| Compound | Symmetry | System | Theory | Remark | Result |
|---|---|---|---|---|---|
| Nb<sub>3</sub>W<sub>2</sub>Mo | P3m1, No. 156 | +0.8% [11-20] uniaxial strain | LAK | - | mean density of states in a window of roughly ±0.2 eV centred on E<sub>F</sub> 0.709 states/eV per atom |
| Bi<sub>2</sub>RuFeO<sub>6</sub> | R3, No. 146 | (0001) biaxial strain, ε = -0.8% | PBE | - | mean density of states in a window of roughly ±0.2 eV centred on E<sub>F</sub> 0.722 states/eV per atom; spin polarization near the Fermi level 30.35 %; maximum spin magnetic moment on a single atom 3.679 μ_B; strain energy 1.151 meV atom⁻¹; avg. in-plane stress (+ = tension) -1.748 GPa |
| TaSiC2 | P3m1 | -1% biaxial strain in the (0001) plane | PBE | - | mean density of states in a window of roughly ±0.2 eV centred on E<sub>F</sub> 0.228 states/eV per atom |
| PdCoOS | R3m | - | AM05 | doubtful | mean density of states in a window of roughly ±0.2 eV centred on E<sub>F</sub> 0.453 states/eV per atom |